Calculated properties

corundum-type Ga₂O₃, vanadium at the Ga position; HSE06 (remark: this method missed its lab check on levels); zero-phonon line for hole capture in charge state 0: 2.64 eV; structural relaxation energy after a defect of charge 0 captures a hole: 1.10 eV; average phonon energy for hole capture in charge state 0: 72 meV; lower bound on the HR factor for hole capture at charge 0: 15.3; classical barrier for nonradiative hole capture in charge state 0: 0.54 eV; free-to-bound emission peak (radiative hole capture, initial q = 0): 1.54 eV